Simulation summary

crystal	space group	theory	theoretical absorption onset energy minus bandgap [eV]	photon energy hν at the 10 per micron onset of direct absorption [eV]	α$_{direct}$ at λ = 589 nm [per μm]	η$_{max}$ of an ideal 0.5 μm thick solar cell (direct transitions only) [%]
NiFeCl$_{5}$	C2/c	r2SCAN+U+rVV10 shifted to the HSE06 gap	0.14	2.96	0.00	11.1